## δ-NW (space group P-6m2), biaxially strained by +1% in the (0001) plane
PET-MAD-S 1.6 (machine-learned potential) results
total energy per atom referenced to zero strain: 3.275 meV per atom
direction-averaged in-plane stress σ_ip (positive for tension): 5.002 GPa